Computed values

Compound, Symmetry, System, Functional, Result, measured
Hf2TiRh3, P4/mmm, -, PET-OMat-S (machine-learned potential), lowest optical phonon at the zone centre (negative if imaginary) 60.83 cm⁻¹, -
trigonal SrCoO₆I, No. 149, in the unit cell of SrRhO₆I, SevenNet-l3i5 (machine-learned potential), lowest optical phonon at the zone centre (negative if imaginary) 94.61 cm⁻¹, -
orthorhombic intermetallic CaLaZn₄, No. 44, -, PET-OMat-S (machine-learned potential), lowest optical phonon at the zone centre (negative if imaginary) 75.45 cm⁻¹, -
orthorhombic Nb₃Ir₂NiZnAl₂, No. 38, -, DFT-PBEsol, lowest optical phonon at the zone centre (negative if imaginary) 100.8 cm⁻¹; electrons' mean free path at 300 K 4.538 nm, -
9R-barium metasilicate, -, "ε_biax = +2.4% in the (112̄0) plane, all other strains zero", DFT-PBEsol, lowest optical phonon at the zone centre (negative if imaginary) -124.2 cm⁻¹; mean electronic relative permittivity 3.973; long-wavelength refractive index (mean over directions) 1.993, unstrained BaSiO3 (amorphous): refractive index 1.646 (at 589 nm)
cubic intermetallic MnAu₂Ga, No. 225, in the unit cell of MnCu₂Ga, HSEsol, lowest optical phonon at the zone centre (negative if imaginary) 132.0 cm⁻¹, -
monoclinic GaAl₃P₃Sb, No. 8, uniaxial [010] strain of -3%, PET-OMat-S (machine-learned potential), lowest optical phonon at the zone centre (negative if imaginary) 57.10 cm⁻¹, -
tetragonal intermetallic BaCa₄Cd, No. 123, -, HSEsol, lowest optical phonon at the zone centre (negative if imaginary) 39.86 cm⁻¹, -